Hf2Zr2C3 (space group C2/c) | r2SCAN | total magnetic moment per atom 0.00 μ_B/atom
niobium technetium carbide (Nb$_{2}$Tc$_{2}$C$_{3}$) (space group C2/m, #12) | r2SCAN | total magnetic moment per atom 0.00 μ_B/atom
LiNbO3-type ZnSnO3 (space group R3c) | HSE06 | total magnetic moment per atom 0.00 μ_B/atom
Y7ScO12 (space group C2/c) | r2SCAN | total magnetic moment per atom 0.00 μ_B/atom
tetragonal Li2HgSnTe4 (space group I-42m) | r²SCAN+rVV10 | total magnetic moment per atom 0.00 μ_B/atom
ZnCdGe$_{2}$P$_{4}$ (space group I-4, #82) | r²SCAN+rVV10 | total magnetic moment per atom 0.00 μ_B/atom
vanadium molybdenum oxide (V$_{3}$Mo$_{2}$O$_{12}$) (space group Pbcn, #60) | r2SCAN | total magnetic moment per atom 0.18 μ_B/atom
ZrZnB$_{4}$C$_{16}$N$_{16}$ (space group P-3m1, #164) | r²SCAN+rVV10 (remark: the magnetic order is undecided) | total magnetic moment per atom 0.05 μ_B/atom
strontium aluminum arsenide (Sr$_{3}$AlAs$_{3}$) (space group Cmce, #64) | PBEsol | total magnetic moment per atom 0.00 μ_B/atom
CuRhS4 (space group P21/c) | r2SCAN | total magnetic moment per atom 0.00 μ_B/atom
Au2GaTe3 (space group Cc) | r2SCAN | total magnetic moment per atom 0.00 μ_B/atom
vanadium rhodium arsenide (VRhAs) (space group Pnma, #62) | r2SCAN | total magnetic moment per atom 0.00 μ_B/atom
La7Y24AlO48 (space group R-3) | HSE06 | total magnetic moment per atom 0.00 μ_B/atom
Bi$_{4}$GeS$_{7}$ (space group P-3m1, #164) | r²SCAN+rVV10 | total magnetic moment per atom 0.00 μ_B/atom
calcium nickel germanide (CaNiGe$_{2}$) (space group Cmcm, #63) | PBEsol | total magnetic moment per atom 0.00 μ_B/atom
Sc$_{5}$Co$_{2}$In$_{4}$ intermetallic (space group Pbam, #55) | r2SCAN | total magnetic moment per atom 0.00 μ_B/atom
Sn$_{2}$Cd$_{2}$As$_{3}$P (space group C2, #5) | r²SCAN+rVV10 | total magnetic moment per atom 0.00 μ_B/atom
BaS2 (space group C2/c) | r²SCAN+rVV10 | total magnetic moment per atom 0.00 μ_B/atom
Ra$_{2}$As$_{2}$O$_{7}$ (space group P-1, #2) | r2SCAN | total magnetic moment per atom 0.00 μ_B/atom
LiCu2 (space group Fd-3m) | r2SCAN | total magnetic moment per atom 0.00 μ_B/atom
Gd2BiO2 (space group I4/mmm) | r2SCAN | total magnetic moment per atom 0.00 μ_B/atom
InBiSrBaO$_{6}$ (space group F-43m, #216) | r2SCAN | total magnetic moment per atom 0.00 μ_B/atom
AgCuCdSiTeSe3 (space group P1) | r²SCAN+rVV10 | total magnetic moment per atom 0.00 μ_B/atom
Th$_{2}$Co$_{2}$In intermetallic (space group P4/mbm, #127) | r²SCAN+rVV10 | total magnetic moment per atom 0.00 μ_B/atom
Ca2Nb2O7 (space group P21/c) | r2SCAN | total magnetic moment per atom 0.00 μ_B/atom
La$_{2}$O$_{4}$ (space group C2/m, #12) | r²SCAN+rVV10 | total magnetic moment per atom 0.00 μ_B/atom
Y$_{4}$CO$_{3}$ (space group P2/c, #13) | r2SCAN | total magnetic moment per atom 0.00 μ_B/atom
LiSr$_{3}$Zr$_{4}$As$_{8}$O$_{32}$ (space group P1, #1) | r²SCANh (remark: the magnetic order is undecided) | total magnetic moment per atom 0.02 μ_B/atom
Sc7SiS5 (space group Cmcm) | r2SCAN | total magnetic moment per atom 0.00 μ_B/atom
yttrium iron chromium oxide (Y$_{2}$FeCrO$_{6}$) (space group P2$_{1}$/c, #14) | r2SCAN | total magnetic moment per atom 0.20 μ_B/atom
RbClF (space group I4/mmm, #139) | PBE0 | total magnetic moment per atom 0.00 μ_B/atom
magnesium cadmium zinc sulfide (MgCd$_{2}$Zn$_{2}$S$_{5}$) (space group I-4m2, #119) | r2SCAN | total magnetic moment per atom 0.00 μ_B/atom